Simulation summary

## Fe2Al (I41/amd), (001) surface, 22.3 Å film
DFT (LDA) results
remark: doubtful: it includes the strain energy of another functional's geometry
γ_surf: 2.1 J m⁻²

## Mg2ZnO3(010) surface (Cmmm), slab thickness = 12.7 Å
r2SCAN+rVV10 results
γ_surf: 1.2 J m⁻²